Simulation summary

Formula; Space group; System; Method; E_surf [J/m²]
FrNa2P; Pmmn; (100)-oriented surface, film 5.0 angstroms in thickness; DFT (r2SCAN); 0.30